compound & symmetry & case & theory & median mean free path of heat carriers [nm] & median v$_{g}$ (heat carriers) [km/s] & τ$_{median}$ of heat-conducting phonons [ps] \\
\hline
BaAl(BO$_{3}$)F$_{2}$ & P$\bar{6}$2c & 600 K & DFT-r2SCAN & 6.4 & 2.6 & 2.6 \\
TiGe$_{2}$O$_{6}$ & C2/c & 600 K & DFT-r2SCAN & 1.7 & 2.5 & 0.76 \\
BaY2Te4 & Pnma & at 300 K & r²SCAN+rVV10 & 22 & 1.7 & 13 \\
alpha-Zn$_{3}$V$_{2}$O$_{8}$ & - & 300 K & DFT-r2SCAN & 31 & 3.2 & 7.4 \\
Al2Se3 & Cc & at 300 K & DFT-r2SCAN & 85 & 2.1 & 37 \\
EuHfS$_{3}$ & Pnma & 300 K & DFT-r2SCAN & 24 & 2.1 & 13 \\
LiSr$_{2}$CoN$_{2}$ & P4$_{2}$/mnm & 300 K & DFT-r2SCAN & 38 & 2.4 & 16 \\
Zn$_{2}$Mn(PO$_{4}$)$_{2}$ & P2$_{1}$/c & 600 K & r²SCAN+U & 4.4 & 2.4 & 1.5 \\
Tb$_{2}$SnS$_{5}$ & Pbam & 600 K & DFT-r2SCAN & 13 & 2.4 & 5.4 \\
GaAl$_{2}$Sb$_{3}$ & Cc & 600 K & r²SCAN+rVV10 & 520 & 2.5 & 210 \\
Ba2CaGa2As4 & C2/m & at 600 K & r²SCAN+rVV10 & 10 & 2.0 & 4.8 \\
Mg$_{3}$TeO$_{6}$ & R3 & 600 K & DFT-r2SCAN & 21 & 4.1 & 4.5 \\
GdY$_{3}$O$_{6}$ & C2 & 600 K & DFT-r2SCAN & 61 & 3.1 & 15 \\
Mg4V2O9 & P-3c1 & at 600 K & DFT-r2SCAN & 8.0 & 4.6 & 1.4 \\
WMoTe2Se2 & P3m1 & at 600 K & r²SCAN+rVV10 & 58 & 2.3 & 19 \\
Ba$_{2}$CaSe$_{3}$ & P$\bar{3}$m1 & 600 K & r²SCAN+rVV10 & 11 & 1.8 & 6.0 \\